First-principles data

Compound	Symmetry	Case	Theory	Remark	Result
Ti2Sn	P63/mmc	Y substituting for Sn, 1 in 12	DFT-HSE06	doubtful: the average over energy may be far from the value at the Fermi level itself, and can even change the other way	density of states within about 0.4 eV of the Fermi level 0.506 states/eV per atom
Ga5N4As	R3m	P on the N site (P_N) (site 2 of 4), 1 out of 16	HSE03	-	density of states within about 0.4 eV of the Fermi level 0.062 states/eV per atom
Hf2TiSi2	P4/mbm	-	rev-vdW-DF2	-	density of states within about 0.4 eV of the Fermi level 0.795 states/eV per atom
gamma-titanium monoaluminide	P4/mmm	-	OFR2	-	density of states within about 0.4 eV of the Fermi level 0.847 states/eV per atom
CaPt3P	I4mm	neutral missing P atom (v_P), 25-atom simulation cell	DFT-r2SCAN	-	density of states within about 0.4 eV of the Fermi level 0.348 states/eV per atom
WMo9Ge4Si2	P1	Sn on the Si site (Sn_Si) (next to 10 Mo), 1 out of 4	DFT-HSE06	-	density of states within about 0.4 eV of the Fermi level 0.468 states/eV per atom
Ta2TiC3	Pmmm	-	DFT-r2SCAN	-	density of states within about 0.4 eV of the Fermi level 0.301 states/eV per atom
BaSrCd2Hg2	Imm2	-	DFT-r2SCAN	-	density of states within about 0.4 eV of the Fermi level 0.656 states/eV per atom; energy of mixing from BaSrHg4 and BaSrCd4 in the F-43m structure -15.33 meV/atom
Pd2AgCu5	I4/mmm	Au substituting for Cu (next to 2 Ag, 6 Cu and 4 Pd), 1 in 20	DFT-HSE06	-	density of states within about 0.4 eV of the Fermi level 0.232 states/eV per atom
Nb2W2S3Se5	Pm	I substituting for Se (site 1 of 5), 1 in 10	SCAN+rVV10	-	density of states within about 0.4 eV of the Fermi level 0.353 states/eV per atom
ScNi4Au	F-43m	-	BEEF-vdW	-	density of states within about 0.4 eV of the Fermi level 1.073 states/eV per atom
HfIrRhSn	I-4m2	neutral Sn vacancy, 32-atom cell	DFT-PBEsol	doubtful	density of states within about 0.4 eV of the Fermi level 0.332 states/eV per atom
TaNbRu3Co3	P-4m2	Ir on the Ru site (Ir_Ru) (next to 4 Co, 4 Nb and 4 Ru), dopant: Ir, 16.7%	DFT-PBEsol	-	density of states within about 0.4 eV of the Fermi level 1.044 states/eV per atom
BaIrIn2	R3m	Zn on the In site (Zn_In) (site 2 of 2), 1 out of 16	DFT-r2SCAN	-	density of states within about 0.4 eV of the Fermi level 0.536 states/eV per atom
TiPt8	I4/mmm	Ge on the Pt site (Ge_Pt) (next to 11 Pt and 1 Ti), dopant: Ge, 2.5%	DFT-PBEsol	-	density of states within about 0.4 eV of the Fermi level 0.790 states/eV per atom
La3Pt2CuIn3	P-62m	-	WC	-	density of states within about 0.4 eV of the Fermi level 0.592 states/eV per atom